formula, symmetry, system, functional, remark, surface energy [J/m²]
AuBe, P213, "(001) surface, 9.3 Å film", RPBE, doubtful: it includes the strain energy of another functional's geometry, 1.16
YSc3InN5 (yttrium scandium indium nitride), Imm2, "(010) surface plane, film thickness 6.9 Å", optB88-vdW, doubtful: it includes the strain energy of another functional's geometry, 1.24